{"compound": "Mo₄S₅Te₃", "space_group": "No. 156", "system": "vanadium substitutional on Mo (site 4 of 4), 1 of 16 replaced", "method": "r2SCAN+D3(BJ)", "ΔE_sub [eV]": -0.03}
{"compound": "Hf₃TiSSe₇", "space_group": "No. 8", "system": "two-dimensional crystal, 1L", "method": "DFT (PBE)", "ionisation energy [eV]": 5.54}
{"compound": "InBP₂ (112̄0)", "space_group": "No. 160", "system": "7.4 Å thick film", "method": "DFT (PBEsol)", "ionisation energy [eV]": 5.03}
{"compound": "alpha-hexacelsian (barium aluminum silicate)", "system": "Ga substitutional on Si, 1 of 6 replaced", "method": "DFT (PBEsol)", "ΔE_sub [eV]": 6.14}
{"compound": "A-type yttrium sesquioxide", "system": "neutral O self-interstitial, 30-site supercell", "method": "HSE06 hybrid DFT", "calculated largest spacing between adjacent energy levels near the Fermi level [eV]": 5.707, "calculated electronic gap between occupied and empty levels [eV]": 5.707, "expt.": "undoped Y2O3 (Ia-3): band gap 5.6 eV (approximate value)"}
{"compound": "Nb6SnPb", "space_group": "Pm-3", "method": "DFT (PBE)", "remark": "doubtful", "DOS within ~0.4 eV of EF [states/eV per atom]": 1.026}
{"compound": "corundum-type In2O3", "space_group": "R-3c", "system": "(0001) surface, 9.8 Å film", "method": "DFT (PBE)", "avg. NN distance rNN [Å]": 2.105, "vertical distance between the film's topmost and bottommost nuclei [Å]": 7.580, "shortest interatomic contact [Å]": 2.012}
{"compound": "TeSe₅ (100)", "space_group": "No. 5", "system": "5.3 Å thick film", "method": "DFT (PBEsol)", "calculated direct band gap [eV]": 0.837}
{"compound": "lead zirconate titanate 50/50 (010)", "space_group": "No. 38", "system": "12.0 Å thick film", "method": "DFT-LDA", "conduction band minimum below the vacuum level [eV]": 3.34}
{"compound": "Sr₃Ta₂NbO₉", "space_group": "No. 164", "method": "DFT (PBEsol)", "DOS within ~0.4 eV of EF [states/eV per atom]": 0.223, "mixing energy relative to SrTaO₃ and SrNbO₃ in the Pm3̄m structure [meV/atom]": -6.798}
{"compound": "δ′-dititanium nitride", "space_group": "No. 141", "system": "O substitutional on N, 1 of 10 replaced", "method": "r2SCAN meta-GGA", "remark": "doubtful: it includes the strain energy of another functional's geometry", "ΔE_sub [eV]": -1.46}
{"compound": "baddeleyite-type TaNO", "method": "SevenNet-0+D3(BJ) (machine-learned potential)", "formation enthalpy [eV/atom]": -2.03}